[SevenNet-0 (machine-learned potential)] Ta2Mn3Co (space group No. 166): c44 = 27.58 GPa, ν_H = 0.409, speed of sound (longitudinal, polycrystalline) = 4.393 km/s, transverse sound velocity v_t of the polycrystalline aggregate = 1.725 km/s, Θ_D (elastic) = 247.1 K
[PBEsol+SOC] V3N (space group No. 187): theoretical electronic band gap = 0.00 eV [expt.: V3N (phase not stated): band gap 0 eV (metallic, no gap)]
[MACE-MPA-0 (machine-learned potential)] CoPt3Ni2Si3 (space group No. 44) (remark: without LO-TO splitting): highest phonon wavenumber at q = 0 (without LO–TO splitting) = 397 cm^-1
[TPSS] HfSn2SiO8 (space group No. 59) (remark: doubtful: it includes the strain energy of another functional's geometry): E_form = -2.40 eV/atom